Computed values

With r²SCAN+rVV10, we obtain for C$_{12}$H$_{10}$CoN$_{6}$O$_{6}$ in P2$_{1}$/c a density of 1.88 g/cm³. Calculations on wolframite-type InVO$_{4}$ in P2/c with r2SCAN (remark: elastically unstable) yield a density of 5.79 g/cm³. In experiments on InVO4 (phase not stated), the density is 4.61 g/cm³ (crystalline phase). Calculations on Ag1 Ca1 F6 Zn1 in P4$_{2}$nm with r2SCAN yield a density of 4.35 g/cm³. Calculations on Ca2Au7In in P-4m2 with r2SCAN (remark: elastically unstable) yield a density of 12.1 g/cm³. Calculations on ferberite (FeWO$_{4}$) in P2/c with r²SCAN+U yield a density of 7.46 g/cm³. Experiment gives it a density of 7.5 g/cm³ (ferberite, natural mineral). With r2SCAN, we obtain for Li1 O3 Ta1 in C2/m a density of 6.54 g/cm³. Measurements on Li1 O3 Ta1 (trigonal, R3c) find a density of 7.45 g/cm³ (single crystal, 298 K). With r²SCAN+U+rVV10, we obtain for F6 Ga2 Ti1 in P$\bar{3}$m1 a density of 3.34 g/cm³. With r²SCAN+rVV10, we obtain for Fe1 La2 Si1 in R3m a density of 5.32 g/cm³. Calculations on Fe2IrPt2 in Immm with r2SCAN yield a density of 16.4 g/cm³. With r2SCAN, we obtain for Ca1 Ge2 P2 in P4$_{2}$mc a density of 3.67 g/cm³. Calculations on C$_{7}$H$_{13}$CoN$_{6}$ in P2$_{1}$/m with r²SCAN+rVV10 yield a density of 1.55 g/cm³. Calculations on Co9 Nb2 Y1 in R$\bar{3}$m with r2SCAN yield a density of 8.41 g/cm³. With r²SCAN+U, we obtain for Bi2MnTeO8 in Cmmm a density of 7.45 g/cm³. With r²SCAN+rVV10, we obtain for Ag1 Ba1 Bi2 Zn1 in I$\bar{4}$m2 a density of 8.37 g/cm³. With r2SCAN, we obtain for O2 Si1 in Ibam a density of 2.57 g/cm³. Experiment gives O2 Si1 (amorphous, fused quartz fiber) a density of 2.2 g/cm³. With r2SCAN, we obtain for LaAg2F6 in C2/m (remark: elastically unstable) a density of 4.98 g/cm³. With r2SCAN, we obtain for La12Co6Pd in Im-3 a density of 6.88 g/cm³. With r2SCAN, we obtain for Al2 Ba3 Mg7 in R$\bar{3}$m a density of 2.93 g/cm³. Calculations on bavsiite (BaVSi$_{2}$O$_{7}$) with r²SCAN+U yield a density of 4.14 g/cm³. In experiments on BaVSi2O7 (suzukiite, Ama2), the density is 4.03 g/cm³ (from X-ray cell; natural, contains about 3.2% SrO). Calculations on Lu2Zr2O7 in C2/m with r2SCAN (remark: elastically unstable) yield a density of 6.17 g/cm³. With r2SCAN, we obtain for Au1 Ba2 Rh3 Sn4 in P$\bar{4}$m2 a density of 8.66 g/cm³. With r²SCAN+rVV10, we obtain for SrLaAgTeS2 in Cmcm (remark: elastically unstable) a density of 5.07 g/cm³. With r2SCAN, we obtain for beta-NaN$_{3}$ (remark: elastically unstable) a density of 1.88 g/cm³. Experimentally, it has a density of 1.846 g/cm³ (hexagonal, 293 K). Calculations on Co1 Fe1 Ge2 Y1 in I$\bar{4}$m2 with r2SCAN yield a density of 7.06 g/cm³. With r2SCAN, we obtain for In1 La6 Mg1 in P4/mmm (remark: elastically unstable) a density of 6.04 g/cm³. Calculations on MnNiPtIn in F-43m with r2SCAN (remark: elastically unstable) yield a density of 11.6 g/cm³. Calculations on C3H4KN3O4 in C2/m with r²SCAN+rVV10 yield a density of 2.04 g/cm³. With r²SCAN+rVV10, we obtain for CrPSe3 in P21/m a density of 4.75 g/cm³. With r²SCAN+rVV10, we obtain for In1 La1 Mg1 Se3 in Cmcm (remark: elastically unstable) a density of 4.83 g/cm³. Calculations on Ba1 Cr1 O6 W1 in C2 with r²SCAN+U yield a density of 5.95 g/cm³. Calculations on CoV2F9 in C2 with r²SCAN+U yield a density of 3.20 g/cm³. With r²SCAN+rVV10, we obtain for Ir1 S8 Sn3 in R$\bar{3}$m a density of 5.14 g/cm³.